Computed values

triclinic KMg₂FeAlSi₃O₁₂ (space group No. 1), start: r²SCAN by spin-polarised G₀W₀@r2SCAN -> G0W0 quasiparticle energy of the lowest unoccupied d level measured from E_C (r2SCAN start) 0.00 eV
tetragonal perovskite PbVO₃, start: r²SCAN by spin-polarised G₀W₀@r2SCAN -> G0W0 quasiparticle energy of the lowest unoccupied d level measured from E_C (r2SCAN start) 0.00 eV
spinel magnesium thiochromite, start: r²SCAN by spin-polarised G₀W₀@r2SCAN -> G0W0 quasiparticle energy of the lowest unoccupied d level measured from E_C (r2SCAN start) 0.00 eV
rhombohedral LiRuF₆ (space group No. 148), start: r²SCAN by spin-polarised G₀W₀@r2SCAN -> G0W0 quasiparticle energy of the lowest unoccupied d level measured from E_C (r2SCAN start) 0.00 eV
NiSnF4 (space group P-1), start: r²SCAN by spin-polarised G₀W₀@r2SCAN -> G0W0 quasiparticle energy of the lowest unoccupied d level measured from E_C (r2SCAN start) 0.20 eV
orthorhombic NaCaMnO₄ (space group No. 63), start: r²SCAN by spin-polarised G₀W₀@r2SCAN -> G0W0 quasiparticle energy of the lowest unoccupied d level measured from E_C (r2SCAN start) 0.00 eV
orthorhombic iron antimonate (space group No. 65), start: r²SCAN by spin-polarised G₀W₀@r2SCAN -> G0W0 quasiparticle energy of the lowest unoccupied d level measured from E_C (r2SCAN start) 0.00 eV
monoclinic Ca₂LaRuO₆ (space group No. 7), start: r²SCAN by spin-polarised G₀W₀@r2SCAN -> G0W0 quasiparticle energy of the lowest unoccupied d level measured from E_C (r2SCAN start) 0.00 eV
tetragonal spinel zinc manganite, start: r²SCAN by spin-polarised G₀W₀@r2SCAN -> G0W0 quasiparticle energy of the lowest unoccupied d level measured from E_C (r2SCAN start) 0.00 eV
monoclinic NaYMnWO₆ (space group No. 4), start: r²SCAN by spin-polarised G₀W₀@r2SCAN -> G0W0 quasiparticle energy of the lowest unoccupied d level measured from E_C (r2SCAN start) 0.00 eV